First-principles data

When a neutral F interstitial (F_i) in ScAl2N3 [Cm, No. 8] (36-atom cell, chemical potentials of the pure elements) is calculated with r²SCAN, the defect formation enthalpy ΔH_f is -0.85 eV.

We ran HSE06 on the (100) surface of Ta4Cr [I4/m, No. 87] (10.8 Å slab) and found that its calculated band gap E_g is 0.00 eV.

When K2P3 [Fmmm, No. 69] is calculated with r²SCAN, the calculated maximum gap around the Fermi energy is 0.924 eV and the calculated gap between the highest occupied and lowest unoccupied levels is 0.924 eV.

When the (110) surface of TaCoCuAl [P4mm, No. 99] (4.0 Å slab) is calculated with HSE06, the DOS near E_F (about ±0.2 eV) is 0.609 states/eV per atom.

When CuSiO3 [Pmma, No. 51] is calculated with rVV10 (remark: not the ground state), the largest single-site spin moment (m_max) is 0.665 Bohr magnetons.

We ran r2SCAN+rVV10 on a S-for-O substitution (S_O) (2-fold site) in MnHfAs2O8 [I-4m2, No. 119] (site fraction 1/24) (remark: not the ground state) and found that its total magnetic moment per cell is 15 Bohr magnetons and its largest single-site spin moment (m_max) is 4.437 Bohr magnetons.

When a neutral Co monovacancy (V_Co) in TaCoAl2 [P4/mmm, No. 123] (32-atom cell, chemical potentials of the pure elements) is calculated with optB88-vdW (remark: doubtful: it includes the strain energy of another functional's geometry), the defect formation enthalpy ΔH_f is 0.82 eV.

When a neutral Sc vacancy (site 2 of 2) in Sc2S3 [C2/c] (30-atom cell) is calculated with r²SCAN (remark: doubtful: the moment doesn't fit the electron count, so bands are partly filled on this k-mesh), the total magnetic moment per cell is 2.713 Bohr magnetons and the largest single-site spin moment (m_max) is 0.431 Bohr magnetons.

We ran PBEsol on Se substituting for Nb in ilmenite-type LiNbO3 [R-3] (1 in 8) and found that its total magnetic moment per cell is 1 Bohr magnetons and its largest single-site spin moment (m_max) is 0.143 Bohr magnetons.

When the (110) surface of ScZrRuCo [F-43m, No. 216] (4.5 Å slab) is calculated with r²SCAN, the surface energy is 1.94 J/m^2.

We ran r2SCAN+D3(BJ) on Mg3BeC2 [Pn-3m, No. 224] and found that its conduction-band effective mass is 0.26 mₑ.

We ran PBEsol on neutral antisite Ta on the Mo sublattice (Ta_Mo) in Ta2W3MoN6 [P3m1, No. 156] (48-atom cell, chemical potentials of the pure elements) and found that its defect formation enthalpy ΔH_f is -1.21 eV.

We ran r2SCAN+D4 on a Tl-for-Hg substitution (Tl_Hg) in Mg3HgSe4 [P-43m, No. 215] (site fraction 1/4) and found that its total magnetic moment per cell is 0.926 Bohr magnetons and its largest single-site spin moment (m_max) is 0.186 Bohr magnetons.

We ran TASK on a Ge-for-Sb substitution (Ge_Sb) in SrAuSbTe3 [P21/m, No. 11] (site fraction 1/4) and found that its calculated maximum gap around the Fermi energy is 1.020 eV and its calculated gap between the highest occupied and lowest unoccupied levels is 0.000 eV.

When the (010) surface of IrGaAl4 [I41/amd, No. 141] (8.4 Å slab) is calculated with r²SCAN, the DOS near E_F (about ±0.2 eV) is 0.374 states/eV per atom.

We ran PET-OMat-S+D3(BJ) (machine-learned potential) on BiSb3Te6 [Pm] (remark: without LO-TO splitting) and found that its highest-frequency Γ mode without LO–TO splitting is 159 cm^-1.

We ran HSE06 on MnGa2O4 [Fd-3m] (remark: not the ground state) and found that its calculated band gap E_g is 2.80 eV.

When CaCoO [P42/mmc, No. 131] is calculated with TM, the magnetization M is 0.34 Bohr magnetons per atom.

We ran PBEsol on Ir3Co5 [I4/mmm, No. 139] and found that its DOS near E_F (about ±0.4 eV) is 1.387 states/eV per atom, its spin polarization near E_F is -10.56 % and its largest single-site spin moment (m_max) is 1.662 Bohr magnetons.

When Na2MnSiSe4 [P-4, No. 81] is calculated with r2SCAN+rVV10, the largest single-site spin moment (m_max) is 4.404 Bohr magnetons.

When Zn7S5Te2 [Cm, No. 8] is calculated with PBEsol, the G_VRH is 30.78 GPa, the Hill-averaged Young's modulus is 80.16 GPa and the ν (Hill average) is 0.302.

We ran PET-OMat-S (machine-learned potential) on Cu2In2SeS3 [C2, No. 5] and found that its cell volume per atom is 22.6 Å3/atom.

We ran r2SCAN+SOC on the (100) surface of La2Rh2Pd [Immm] (4.6 Å film) (remark: doubtful: it includes the strain energy of another functional's geometry) and found that its surface energy is 1.13 J/m^2.

We ran PBEsol on the (11-20) surface of RhCo5Ni [R3m, No. 160] (3.8 Å slab) and found that its DOS near E_F (about ±0.2 eV) is 1.502 states/eV per atom, its spin polarization near E_F is -62.44 % and its largest single-site spin moment (m_max) is 1.999 Bohr magnetons.

We ran MACE-MPA-0 (machine-learned potential) on Al4CS4 [Cmc21, No. 36] and found that its E_f is -0.77 eV atom⁻¹.

We ran PET-MAD-S 1.6 (machine-learned potential) on ZrZn2Sb [I-4m2, No. 119] (remark: without LO-TO splitting) and found that its highest-frequency Γ mode without LO–TO splitting is 206 cm^-1.

When a (110)-oriented slab of Sr4ZnIn (ca. 8 Å thick, outermost indium exchanged for aluminum) is calculated with r²SCAN, the work function is 2.81 eV.

We ran r²SCAN on a (110)-oriented slab of IrCoCuAl (slab thickness of about 8 Å) and found that its calculated band gap E_g is 0.00 eV.

We ran r²SCAN on the (0001) surface of Mg3YZn3 [P63/m, No. 176] (4.5 Å slab) and found that its surface energy is 0.93 J/m^2.

When the (101) surface of Ta5W [P4/mmm] (12.4 Å film) is calculated with WC, the work function is 3.34 eV.

We ran PBEsol on AuHgS [C2/m, No. 12] and found that its cell volume per atom is 23.7 Å3/atom.

When a neutral Pb vacancy (site 1 of 2) in NaAlPb2O6 [R3] (40-atom cell) is calculated with r²SCAN, the total magnetic moment per cell is 4 Bohr magnetons and the largest single-site spin moment (m_max) is 0.631 Bohr magnetons.